amorphous SiO₂/HfO₂ interface modified by an oxide layer of 50 at.% Nb and 50 at.% Sr on a cation basis
functional: r2SCAN meta-GGA
remark: a learned potential made the glass
threshold voltage shift: -0.762 V
thickness increment Δt: 2.91 angstrom
formation energy per cation from the crystalline oxide: -0.751 eV

amorphous SiO₂/HfO₂ interface modified by an oxide layer of 50 at.% Al and 50 at.% La on a cation basis
functional: r2SCAN meta-GGA
remark: a learned potential made the glass
threshold voltage shift: -0.405 V
thickness increment Δt: 2.48 angstrom
formation energy per cation from the crystalline oxide: -0.115 eV

amorphous SiO₂/HfO₂ interface modified by an oxide layer of 75 at.% Be and 25 at.% Tl on a cation basis
functional: r2SCAN meta-GGA
remark: a learned potential made the glass
threshold voltage shift: -0.279 V
thickness increment Δt: 1.49 angstrom
formation energy per cation from the crystalline oxide: 0.099 eV

amorphous SiO₂/HfO₂ interface modified by an oxide layer of 75 at.% Pb and 25 at.% Nb on a cation basis
functional: r2SCAN meta-GGA
remark: a learned potential made the glass
threshold voltage shift: -0.661 V
thickness increment Δt: 3.16 angstrom
formation energy per cation from the crystalline oxide: -0.407 eV

amorphous SiO₂/HfO₂ interface modified by an oxide layer of 75 at.% Ba and 25 at.% Lu on a cation basis
functional: r2SCAN meta-GGA
remark: a learned potential made the glass
threshold voltage shift: -1.09 V
thickness increment Δt: 2.91 angstrom
formation energy per cation from the crystalline oxide: -1.17 eV

a-SiO₂/MgO_x/a-HfO₂
functional: r2SCAN meta-GGA
remark: a learned potential made the glass
threshold voltage shift: -0.404 V
thickness increment Δt: 1.50 angstrom
formation energy per cation from the crystalline oxide: 0.069 eV

amorphous SiO2/HfO2 with an oxide layer of 75% Rb and 25% Y
functional: r2SCAN meta-GGA
remark: a learned potential made the glass
threshold voltage shift: -1.67 V
thickness increment Δt: 2.80 angstrom
formation energy per cation from the crystalline oxide: -1.46 eV

amorphous SiO₂/HfO₂ interface modified by an oxide layer of 50 at.% Ba and 50 at.% Yb on a cation basis
functional: r2SCAN meta-GGA
remark: a learned potential made the glass
threshold voltage shift: -0.922 V
thickness increment Δt: 2.78 angstrom
formation energy per cation from the crystalline oxide: -0.804 eV